With DFT (r2SCAN), we obtain for an O atom (bonded to 1 In and 3 Zn; 3.63 Å from the defect) at an O vacancy (charge +2; the missing O was bonded to 1 Ga and 2 Zn; nearest metals Zn at 2.2 Å, Ga at 2.7 Å, Zn at 2.8 Å, Zn at 3.0 Å and Ga at 3.5 Å) in amorphous InGaZnO4 (cooled at 3 K/ps) (remark: such values missed their lab check; a learned potential made the glass; includes a lasting rearrangement of the glass) a ¹⁷O C_Q of 2.36 MHz and an EFG asymmetry parameter η of 0.80.
With LAK on r2SCAN geometries, we obtain for an O atom (bonded to 2 Ga and 1 Zn; 3.11 Å from the defect) at interstitial H (charge +1; as a hydroxyl; nearest metals Ga at 2.4 Å, In at 2.5 Å, Ga at 2.5 Å, Ga at 2.8 Å and Ga at 3.0 Å) in a-InGaZnO (In:Ga:Zn = 2:3:1) (remark: such values missed their lab check; a learned potential made the glass; includes a lasting rearrangement of the glass) a ¹⁷O C_Q of 3.59 MHz.
With DFT (r2SCAN), we obtain for an O atom (bonded to 3 Zn; 3.14 Å from the defect) at an O vacancy (charge 0; the missing O was bonded to 1 Ga and 3 Zn; nearest metals Zn at 1.6 Å, Ga at 1.6 Å, Zn at 2.4 Å, Zn at 2.4 Å and Ga at 3.2 Å) in amorphous gallium zinc oxide with an atomic Ga:Zn ratio of 1:5 (remark: such values missed their lab check; a learned potential made the glass) a ¹⁷O C_Q of 4.00 MHz and an EFG asymmetry parameter η of 0.50.
Calculations on an O atom (bonded to 2 In and 1 Ga; 1.76 Å from the defect) at interstitial H (charge -1; as a hydroxyl; nearest metals Zn at 2.6 Å, In at 2.9 Å, In at 2.9 Å, Ga at 3.0 Å and In at 3.1 Å) in a-InGaZnO (In:Ga:Zn = 3:1:1) with LAK on r2SCAN geometries (remark: such values missed their lab check; a learned potential made the glass; it may ionize in a larger cell; metals trap two of the electrons, and in HSE06 such forms are almost never as stable as charge +1) yield a ¹⁷O C_Q of 3.05 MHz.
Calculations on an O atom (bonded to 1 In and 3 Zn; 3.58 Å from the defect) at an O vacancy holding one H (charge +1; as H on metal; the missing O was bonded to 1 Ga and 3 Zn; nearest metals Ga at 1.7 Å, Zn at 2.0 Å, Zn at 2.1 Å, Zn at 2.6 Å and Zn at 3.4 Å) in a-InGaZnO (In:Ga:Zn = 1:3:6) with HSE06 on r2SCAN geometries (remark: such values missed their lab check; a learned potential made the glass) yield a ¹⁷O C_Q of -2.84 MHz.
Calculations on an O atom (bonded to 2 In and 1 Ga at 1.79 to 2.30 Å) in amorphous indium gallium oxide with an atomic In:Ga ratio of 1:2 (defect-free, melt-quenched sample 5) with HSE06 on r2SCAN geometries (remark: such values missed their lab check; a learned potential made the glass) yield a ¹⁷O C_Q of 6.00 MHz.
Calculations on an O atom (bonded to 2 In and 1 Ga at 1.84 to 2.17 Å) in amorphous indium gallium oxide with an atomic In:Ga ratio of 2:1 (defect-free, melt-quenched sample 7) with DFT (r2SCAN) (remark: such values missed their lab check; a learned potential made the glass) yield a ¹⁷O C_Q of 4.98 MHz and an EFG asymmetry parameter η of 0.42.
With DFT (r2SCAN), we obtain for an O atom (bonded to 3 Ga at 1.82 to 1.94 Å) in a-InGaZnO (In:Ga:Zn = 1:4:1) (defect-free, melt-quenched sample 5) (remark: such values missed their lab check; a learned potential made the glass) a ¹⁷O C_Q of 6.71 MHz and an EFG asymmetry parameter η of 0.16.
Calculations on an O atom (bonded to 1 In and 3 Zn; 3.86 Å from the defect) at an O vacancy (charge 0; the missing O was bonded to 1 In and 2 Zn; nearest metals Zn at 1.2 Å, In at 1.8 Å, Zn at 2.5 Å, Zn at 3.3 Å and Zn at 3.3 Å) in a-InGaZnO (In:Ga:Zn = 2:1:3) with DFT (r2SCAN) (remark: such values missed their lab check; a learned potential made the glass) yield a ¹⁷O C_Q of -2.92 MHz and an EFG asymmetry parameter η of 0.76.
Calculations on an O atom (bonded to 1 In and 2 Ga; 3.90 Å from the defect) at interstitial H (charge +1; as a hydroxyl; nearest metals Ga at 2.5 Å, Zn at 2.5 Å, Zn at 2.6 Å, In at 2.8 Å and Ga at 3.0 Å) in a-InGaZnO (In:Ga:Zn = 1:2:1) with LAK on r2SCAN geometries (remark: such values missed their lab check; a learned potential made the glass) yield a ¹⁷O C_Q of 4.48 MHz.
Calculations on an O atom (bonded to 2 In and 2 Zn; 2.88 Å from the defect) at an O vacancy (charge 0; the missing O was bonded to 3 In and 2 Zn; nearest metals Zn at 1.6 Å, In at 1.9 Å, In at 2.4 Å, Zn at 2.4 Å and In at 2.7 Å) in amorphous indium zinc oxide with an atomic In:Zn ratio of 1:2 with LAK on r2SCAN geometries (remark: such values missed their lab check; a learned potential made the glass; includes a lasting rearrangement of the glass) yield a ¹⁷O C_Q of 3.29 MHz.
Calculations on an O atom (bonded to 1 Ga and 3 Zn at 1.87 to 2.08 Å) in a-InGaZnO (In:Ga:Zn = 5:1:3) (defect-free, melt-quenched sample 5) with DFT (r2SCAN) (remark: such values missed their lab check; a learned potential made the glass) yield a ¹⁷O C_Q of 2.88 MHz and an EFG asymmetry parameter η of 0.52.
Calculations on an O atom (bonded to 3 Ga; 2.85 Å from the defect) at an O vacancy (charge 0; the missing O was bonded to 3 Ga; nearest metals Ga at 1.5 Å, Ga at 1.6 Å, Ga at 2.1 Å, Ga at 3.2 Å and Ga at 3.4 Å) in non-crystalline Ga2O3 with HSE06 on r2SCAN geometries (remark: such values missed their lab check; a learned potential made the glass) yield a ¹⁷O C_Q of 5.32 MHz.
With HSE06 on r2SCAN geometries, we obtain for an O atom (bonded to 3 In and 1 Ga; to 3 In without the defect; 3.03 Å from the defect) at an O vacancy holding one H (charge +1; as H on metal; the missing O was bonded to 3 In and 1 Ga; nearest metals In at 2.5 Å, In at 2.5 Å, In at 2.7 Å, Ga at 2.7 Å and In at 3.0 Å) in amorphous In-Ga oxide (In:Ga = 1:1) (remark: such values missed their lab check; a learned potential made the glass; includes a lasting rearrangement of the glass) a ¹⁷O C_Q of 3.42 MHz.
Calculations on an O atom (bonded to 1 In and 2 Ga; 2.74 Å from the defect) at an O vacancy holding one H (charge +1; as H on metal; the missing O was bonded to 2 In and 2 Ga; nearest metals Ga at 1.8 Å, Ga at 2.1 Å, In at 2.5 Å, In at 2.6 Å and In at 3.6 Å) in amorphous In-Ga-Zn oxide (In:Ga:Zn = 3:2:1) with LAK on r2SCAN geometries (remark: such values missed their lab check; a learned potential made the glass) yield a ¹⁷O C_Q of 4.81 MHz.
Calculations on an O atom (bonded to 1 Ga and 3 Zn at 1.90 to 2.32 Å) in a-InGaZnO (In:Ga:Zn = 2:1:1) (defect-free, melt-quenched sample 8) with HSE06 on r2SCAN geometries (remark: such values missed their lab check; a learned potential made the glass) yield a ¹⁷O C_Q of 2.14 MHz.